{"formula": "MnTe", "sg": "P63/mmc", "case": "+1.2% biaxial strain in the (0001) plane", "xc": "TPSS", "magnetic moment [μB/atom]": 0.00}
{"formula": "CoNiCu2", "sg": "Imm2", "xc": "DFT-PBE", "magnetic moment [μB/atom]": 0.49}